BEEF-vdW predicts that the (010) face of Sr4Ca3Au2 intermetallic in No. 12 (6.2 Å thick layer) (remark: doubtful: it includes the strain energy of another functional's geometry) has a surface energy per unit area of 0.5 J m⁻². HSE06 predicts that the (101) face of NiAuSn4 intermetallic in No. 123 (3.7 Å thick layer) has a calculated band gap of 0.0 eV. HSE06 predicts that a (10-10) surface slab of MgPdGa intermetallic (roughly 8 angstroms thick, using the ordered phase's crystallographic axes, outermost gallium atoms replaced by indium) has a DOS near EF (about ±0.2 eV) of 0.341 states/eV per atom. r2SCAN gives an As atom occupying a Pb lattice site in Sc3BPb in No. 166 (sublattice concentration 1/7) a length of lattice vector a of 6.590 Å, a lattice parameter c of 8.073 Å, a mean distance between the dopant and its 12 nearest neighbours of 3.275 Å and a volume change per atom of -1.080 %. PBEsol predicts that the (010) surface of Mg2Rh3Si in Cmmm (12.7 Å film) has a surface energy per unit area of 2.0 J m⁻². HSE06 gives the (100) face of potassium sodium phosphide (KNa2P) in No. 59 (4.9 Å thick layer) a calculated band gap of 0.7 eV. r2SCAN predicts that Sr2MgBi2 in Cmc21 has a calculated band gap of 1.0 eV. r2SCAN predicts that a Ta atom occupying a Pt lattice site (site 1 of 2) in Pt3Al intermetallic in No. 140 (sublattice concentration 1/24) has a length of lattice vector a of 5.532 Å, a lattice parameter c of 7.767 Å, a mean distance between the dopant and its 12 nearest neighbours of 2.773 Å and a volume change per atom of 0.712 %. PBEsol gives the (001) face of WPd4 intermetallic in No. 87 (5.7 Å thick layer) (remark: doubtful: this method may have relaxed the cell to another structure than the given one) a surface energy per unit area of 2.5 J m⁻². r2SCAN gives the (110) face of iron tungsten silicide (Fe5WSi4) in No. 123 (7.7 Å thick layer) (remark: doubtful: it includes the strain energy of another functional's geometry) a surface energy per unit area of 2.5 J m⁻². HSE06 predicts that strontium gallium nitride (Sr3Ga3N5) in No. 2 has a calculated widest DOS gap near the Fermi level EF of 2.583 eV and a calculated occupied-unoccupied gap of 2.583 eV. PBEsol predicts that a Hg atom occupying an Au lattice site in potassium gold selenide (KAuSe) in No. 63 (sublattice concentration 1/8) (remark: doubtful) has a calculated widest DOS gap near the Fermi level EF of 0.532 eV. MACE-MPA-0 (machine-learned potential) gives Ti2CoNiPt4Al4 in No. 8 an E_form of -0.8 eV per atom. LDA gives a 2D form of As2Se3 in No. 164 (1 layer thick) a hole conductivity effective mass (directional harmonic mean) of 0.446 m_0. optB88-vdW gives Zr6V5BiC2 in Cm (close pair) (remark: doubtful: the cells may differ in a second way, such as a distortion that only some of them made, so their differences needn't come from the stated change) a DOS near EF (about ±0.4 eV) of 1.056 states/eV per atom. vdW-DF3-opt1 gives Nb5Ir4Rh in P4/mmm a DOS near EF (about ±0.4 eV) of 0.808 states/eV per atom. PET-MAD-S 1.6+D3(BJ) (machine-learned potential) predicts that Bi4Sb2Se9 in C2/m has a bulk modulus K of 32 GPa. r2SCAN gives Y2CrMnO6 in P21/c (remark: not the ground state) a largest atomic spin magnetic moment of 3.418 Bohr magnetons. PBEsol predicts that RuRh2NiAl4 in P4mm has a DOS near EF (about ±0.4 eV) of 0.314 states/eV per atom. HSE06 predicts that the (100) surface of HfZrAg in P4/nmm (6.2 Å film) (remark: doubtful: it includes the strain energy of another functional's geometry) has a surface energy per unit area of 1.7 J m⁻². r2SCAN gives Br substituting for O (3-fold site) in hexagonal InGaO3 in P63/mmc (1 in 18) a length of lattice vector a of 3.468 Å, a lattice parameter c of 11.87 Å, a mean distance between the dopant and its 3 nearest neighbours of 2.394 Å and a volume change per atom of 6.710 %. PBEsol+D3 predicts that a Ge atom occupying an In lattice site (next to 1 As and 3 P) in In2Ga4PAs5 in No. 156 (sublattice concentration 1/8) (remark: doubtful: it includes the strain energy of another functional's geometry) has a substitution energy of 0.8 eV. N12 gives a (101) film of TaAs2 (about 10 Å thick, with Si for the outermost As) an electron work function of 4.6 eV. vdW-DF predicts that the (010) face of Ba2ZnAl2 intermetallic in No. 71 (13.7 Å thick layer) has an electron work function of 2.4 eV.